{"compound": "Ga2B4As3Bi3", "space_group": "P3m1", "method": "MACE-MPA-0 (machine-learned potential)", "heat of formation [eV per atom]": 0.34}
{"compound": "ordered Sc₀.₅In₀.₅N", "space_group": "P3m1", "method": "LDA", "heat of formation [eV per atom]": -1.10}
{"compound": "KAl₂NbO₆", "space_group": "R3", "method": "OFR2", "heat of formation [eV per atom]": -2.66}
{"compound": "PtNi2Ge3", "space_group": "P4/mmm", "method": "LDA", "heat of formation [eV per atom]": -0.12}